Simulation summary

We ran PET-MAD-S 1.6 (machine-learned potential) on B2NP (space group R3m) (-1% (0001) biaxial strain) (remark: without LO-TO splitting) and found that its highest zone-center phonon is 1009 cm-1.